Computed values

With ωB97X-D3(BJ), we obtain for the homogeneous gas-phase silylation step RuOF4 + SiH4 → RuO(SiH3)F3 + HF a Ru-F distance (reacting bond in the first reactant) of 1.83 Å, a Ru-F Mayer bond order (reacting bond in the first reactant) of 0.83, a Hirshfeld charge on the Ru in the first reactant of 1.00 e, a H-Si distance (reacting bond in the second reactant) of 1.48 Å and a H-Si Mayer bond order (reacting bond in the second reactant) of 0.96. Calculations on the transition state of the gas-phase ligand exchange RuOF4 + Al(CH3)3 → RuO(CH3)F3 + Al(CH3)2F (singlet path) with ωB97X-V yield a Ru-F distance (breaking bond) of 1.93 Å, a Ru-F Mayer bond order (breaking bond) of 0.58, a Al-C distance (breaking bond) of 2.02 Å, a Al-C Mayer bond order (breaking bond) of 0.89, a Ru-C distance (forming bond) of 3.00 Å and a Ru-C Mayer bond order (forming bond) of 0.19. With ωB97X-D3(BJ), we obtain for the reactant complex of the gas-phase abstraction RuF5 + SiCl3 → RuF4 + SiCl3F (quintet) a Ru-F distance (bond that the reaction breaks) of 1.87 Å, a Ru-F Mayer bond order (bond that the reaction breaks) of 0.73, a Si-F distance (bond that the reaction forms) of 2.59 Å and a Si-F Mayer bond order (bond that the reaction forms) of 0.09. Calculations on the RuOF3 + SiH3F abstraction channel of the gas-phase RuOF4 + SiH3 reaction with ωB97X-D3(BJ) yield a Ru-F distance (reacting bond in the first reactant) of 1.83 Å, a Ru-F Mayer bond order (reacting bond in the first reactant) of 0.83 and a Hirshfeld charge on the Ru in the first reactant of 1.00 e. With ωB97X-D3(BJ), we obtain for the gas-phase ligand-exchange reaction RuF5 + BH3 → RuHF4 + BH2F a Ru-F distance (reacting bond in the first reactant) of 1.83 Å, a Ru-F Mayer bond order (reacting bond in the first reactant) of 0.89, a Hirshfeld charge on the Ru in the first reactant of 1.02 e, a B-H distance (reacting bond in the second reactant) of 1.20 Å, a B-H Mayer bond order (reacting bond in the second reactant) of 0.98 and a Hirshfeld charge on the B in the second reactant of 0.18 e.